Calculated properties

monoclinic Hf₃Te₄ in C2/m by r²SCAN+rVV10 -> shear modulus G 40.6 GPa, elastic modulus 102 GPa, Poisson ratio 0.26, D_calc 9.45 g/cm³, B 70.5 GPa, A_U 0.80
monoclinic As₂La₄PTe in P2/m by r²SCAN+rVV10 -> shear modulus G 41.8 GPa, elastic modulus 105 GPa, Poisson ratio 0.25, D_calc 5.98 g/cm³, B 71.2 GPa, A_U 1.2
ScFe4Sb12 in Im-3 by r2SCAN -> shear modulus G 52.2 GPa, elastic modulus 127 GPa, Poisson ratio 0.21, D_calc 7.48 g/cm³, B 74.1 GPa, A_U 0.43
BaAlRuO6 in P312 by r2SCAN -> shear modulus G 36.9 GPa, elastic modulus 97.7 GPa, Poisson ratio 0.32, D_calc 4.77 g/cm³, B 82.6 GPa, A_U 2.1
hexagonal AlPdZr in P-62m by r2SCAN -> shear modulus G 63.4 GPa, elastic modulus 166 GPa, Poisson ratio 0.31, D_calc 7.03 g/cm³, B 146 GPa, A_U 0.80
hexagonal RhRu₃ in P-6m2 by r2SCAN -> shear modulus G 178 GPa, elastic modulus 451 GPa, Poisson ratio 0.27, D_calc 12.4 g/cm³, B 323 GPa, A_U 0.14
BiSeBr in Pnma by r²SCAN+rVV10 -> shear modulus G 8.8 GPa, elastic modulus 23.3 GPa, Poisson ratio 0.33, D_calc 6.84 g/cm³, B 20.8 GPa, A_U 3.2 [experiment: density 6.94 g/cm³ (298 K, X-ray)]
cubic Al₂NPtTi₃ in Fd-3m by r2SCAN -> shear modulus G 123 GPa, elastic modulus 303 GPa, Poisson ratio 0.23, D_calc 7.06 g/cm³, B 187 GPa, A_U 0.01
tetragonal Ag₄BaZn₂ in I4/mmm by r2SCAN -> shear modulus G 18.2 GPa, elastic modulus 49.9 GPa, Poisson ratio 0.37, D_calc 8.18 g/cm³, B 64.7 GPa, A_U 1.1
monoclinic Ba₆SSe₂Te₃ in C2/m by r²SCAN+rVV10 -> shear modulus G 21.2 GPa, elastic modulus 53.4 GPa, Poisson ratio 0.26, D_calc 4.98 g/cm³, B 36.9 GPa, A_U 1.2
orthorhombic O₆Ta₂Zn in Imm2 by r2SCAN -> shear modulus G 80.2 GPa, elastic modulus 211 GPa, Poisson ratio 0.32, D_calc 8.01 g/cm³, B 191 GPa, A_U 1.8
hexagonal AlGaLa in P-6m2 by r2SCAN -> shear modulus G 54.4 GPa, elastic modulus 129 GPa, Poisson ratio 0.19, D_calc 5.28 g/cm³, B 67.3 GPa, A_U 0.16
orthorhombic Hf₂N₃Sr in Immm by r2SCAN -> shear modulus G 87.5 GPa, elastic modulus 223 GPa, Poisson ratio 0.27, D_calc 9.21 g/cm³, B 158 GPa, A_U 1.1
NiRu3Ga4 in Pmmm by r2SCAN -> shear modulus G 100 GPa, elastic modulus 260 GPa, Poisson ratio 0.29, D_calc 10.1 g/cm³, B 211 GPa, A_U 0.07
MgAgAu2 in I4/mmm by r2SCAN -> shear modulus G 29.2 GPa, elastic modulus 80.6 GPa, Poisson ratio 0.38, D_calc 12.6 g/cm³, B 111 GPa, A_U 1.8
tetragonal Ag₂GaMgS₄ in I-4 by r2SCAN -> shear modulus G 12.2 GPa, elastic modulus 34.4 GPa, Poisson ratio 0.41, D_calc 4.09 g/cm³, B 62.5 GPa, A_U 1.7